Computed values

Zr3Ir (space group I-42m) by r2SCAN meta-GGA → E_f -0.57 eV atom⁻¹
NaLaCoWO6 (space group P2_1) by r²SCAN+U → E_f -2.53 eV atom⁻¹
HfMn2B4 (space group Immm) by r2SCAN meta-GGA → E_f -0.63 eV atom⁻¹
Zr2Cr3Ni (space group Cmcm) by r²SCAN+rVV10 → E_f -0.02 eV atom⁻¹
Lu2OCl (space group P-3m1) by r²SCAN+rVV10 → E_f -2.36 eV atom⁻¹
Cs3TaTe5 (space group P6_3/m) by r²SCAN+rVV10 → E_f -0.90 eV atom⁻¹
KAgO (space group I4/mmm) by r²SCAN+rVV10 → E_f -0.89 eV atom⁻¹
TlAlSi2S6 (space group I4/mcm) by r²SCAN+rVV10 → E_f -0.87 eV atom⁻¹
Na2FeO3 (space group P1) by r²SCAN+U → E_f -1.61 eV atom⁻¹
YMgPd (space group P-62m), without spin polarization by r2SCAN meta-GGA → E_f -0.69 eV atom⁻¹
NdHo2O4I (space group Cmcm) by DFT (PBE) → E_f -3.20 eV atom⁻¹
NaAg(CN)2 (space group P6_3/mmc) by r2SCAN meta-GGA → E_f -0.01 eV atom⁻¹
MnCr2V3O6(OH)6 (space group P1) by r2SCAN meta-GGA → E_f -1.95 eV atom⁻¹
Mn2MoCl6 (space group Pnnm) by r²SCAN+U → E_f -1.39 eV atom⁻¹
GaAlO3 (space group R-3) by r2SCAN meta-GGA → E_f -2.69 eV atom⁻¹
NiFeO(AsO4) (space group Pnma) by r²SCAN+U → E_f -1.49 eV atom⁻¹
PrB2O4Cl (space group P-1) by r2SCAN meta-GGA → E_f -2.91 eV atom⁻¹
La2TeI4 (space group P2_1/m) by r²SCAN+D4 → E_f -1.78 eV atom⁻¹
LiIO4 (lithium periodate) (space group P2/c) by r2SCAN meta-GGA → E_f -0.73 eV atom⁻¹
MnBO3 (space group C2/c) by r2SCAN meta-GGA → E_f -2.32 eV atom⁻¹
NaNiH3 (space group Pm-3m) by r²SCAN+rVV10 → E_f -0.23 eV atom⁻¹
BaPt3H6 (space group P6/mmm) by r2SCAN meta-GGA → E_f -0.26 eV atom⁻¹
AgAuSe (space group Fddd) by r²SCAN+rVV10 → E_f -0.04 eV atom⁻¹
Cu2Mn2GeS5 (space group C2) by r2SCAN meta-GGA → E_f -0.68 eV atom⁻¹